Task: estimate the DFT-r2SCAN result for Gd₂Ni₂In [#65].
Answer: formation enthalpy -0.5 eV/atom

Q: What does DFT-r2SCAN give for InCr₃Tc₂Se₈ [#166]?
A: The formation enthalpy is -0.4 eV/atom.

Q: What does r2SCAN+D4 give for Y3GeN2 [C2/m]?
A: The formation enthalpy is -1.6 eV/atom.

Task: estimate the DFT-r2SCAN result for BaLa₂PdO₅ [#127].
Answer: formation enthalpy -2.9 eV/atom

Task: estimate the DFT-r2SCAN result for Bi₃Se₂S₂ [#12].
Answer: formation enthalpy -0.3 eV/atom

Q: What does DFT-r2SCAN give for HfSi₂ [#70]?
A: The formation enthalpy is -0.5 eV/atom.

Task: estimate the r2SCAN+rVV10 result for LiBa₂CuN₂ [#136].
Answer: formation enthalpy -0.5 eV/atom

Q: What does r2SCAN+rVV10 give for Y5Bi4Te [I4/m]?
A: The formation enthalpy is -1.2 eV/atom.

Task: estimate the DFT-PBEsol result for In₃Te₂Se₂ [#12].
Answer: formation enthalpy -0.4 eV/atom

Task: estimate the DFT-r2SCAN result for Gd₄Mo₄O₁₁ [#55].
Answer: formation enthalpy -2.9 eV/atom

Q: What does DFT-r2SCAN give for CoIn₈ [#97]?
A: The formation enthalpy is 0.0 eV/atom.

Task: estimate the DFT-r2SCAN result for NaHf₄N₅ [#71].
Answer: formation enthalpy -1.7 eV/atom

Q: What does DFT-r2SCAN give for Sr₄Nb₂₅O₄₀ [#10]?
A: The formation enthalpy is -2.7 eV/atom.

Q: What does r2SCAN0 give for Sc₃Al₅O₁₂ [#230]?
A: The formation enthalpy is -3.6 eV/atom.

Task: estimate the DFT-HSE06 result for Y₄CuTe₃ [#166].
Answer: formation enthalpy -1.2 eV/atom

Task: estimate the DFT-r2SCAN result for Ca₂AlO₄ [#139].
Answer: formation enthalpy -3.0 eV/atom

Task: estimate the DFT-r2SCAN result for Pb₂MgUO₆ [#14].
Answer: formation enthalpy -2.4 eV/atom

Task: estimate the r2SCAN+rVV10 result for ZnMnIn₄S₈ [#8].
Answer: formation enthalpy -0.8 eV/atom

Task: estimate the DFT-r2SCAN result for ScO₂ [#12].
Answer: formation enthalpy -3.1 eV/atom

Task: estimate the r2SCAN+U result for Ho₃WO₇ [#20].
Answer: formation enthalpy -3.5 eV/atom

Q: What does r2SCAN+rVV10 give for HgZnSn₂Sb₄ [#82]?
A: The formation enthalpy is 0.0 eV/atom.

Task: estimate the r2SCAN+rVV10 result for CdZn₃O₄ [#215].
Answer: formation enthalpy -1.5 eV/atom

Task: estimate the r2SCAN+rVV10 result for AgCd₃Cl₈ [#12].
Answer: formation enthalpy -1.2 eV/atom

Task: estimate the r2SCAN+rVV10 result for Ag₂CdSiTe₃Se [#8].
Answer: formation enthalpy -0.2 eV/atom